With PBEsol ΔSCF on r2SCAN geometries, we obtain for Rh incorporated on the Ga sublattice in zinc-blende gallium phosphide [F-43m, No. 216] (charge +2, atom: Ga with 4 P at 2.35 to 2.42 Å, 3.8 Å from the defect) (remark: such values missed their lab check, which had only other elements; one k-point can split like atoms by about 0.3 eV) a Ga 2p core-electron binding energy shift (ΔCEBE) relative to the pristine lattice of 0.42 eV.
With HSE06 ΔSCF on r2SCAN geometries, we obtain for a Ga atom (with a share of the trapped electrons; neighbours O at 1.85, 1.90, 1.98 and 2.34 Å; nearest metal Ga at 2.39 Å; 4.15 Å from the defect) at interstitial H (charge -1; as a hydroxyl; nearest metals Ga at 2.4 Å, Zn at 2.5 Å, Zn at 2.5 Å, Ga at 2.6 Å and Ga at 2.7 Å) in amorphous Ga-Zn oxide (Ga:Zn = 5:1) (remark: not checked against measurements; a learned potential made the glass; metals trap two of the electrons; includes a lasting rearrangement of the glass; without the cell's charged background, about 0.2 eV higher per unit of positive charge) a ΔBE(Ga 2p) relative to the Ga mean in the defect-free film of -0.47 eV.
Calculations on a Ga atom (with a share of the trapped electrons; neighbours O at 1.83, 1.92 and 1.96 Å; nearest metal Ga at 2.51 Å; 1.61 Å from the defect) at an O vacancy (charge 0; the missing O was bonded to 3 Ga; nearest metals Ga at 1.6 Å, Ga at 1.6 Å, Ga at 2.7 Å, Ga at 3.1 Å and Ga at 3.6 Å) in Ga<sub>2</sub>O<sub>3</sub> in the amorphous state with r2SCAN ΔSCF (remark: not checked against measurements; a learned potential made the glass) yield a ΔBE(Ga 2p) relative to the Ga mean in the defect-free film of -0.86 eV.